First-principles data

According to PW91, the (10-10) surface plane of trigonal Tl2As2TiS6 in #147 (11.4 Å film) has an electron affinity χ of 3.91 eV.

At the r²SCAN+rVV10 level, the (11-20) surface plane of rhombohedral InBP2 in #160 (7.3 Å film) shows an electron affinity χ of 4.41 eV.

At the DFT (LDA) level, a sheet of GeBi2Te4 in R-3m (1 layer) shows an electron affinity χ of 4.30 eV.

According to optB86b-vdW, a two-dimensional crystal of 2H β-GaSe (4 layers) has an electron affinity χ of 4.31 eV. In the lab, GaSe (phase not stated) shows an electron affinity of 3.35 eV.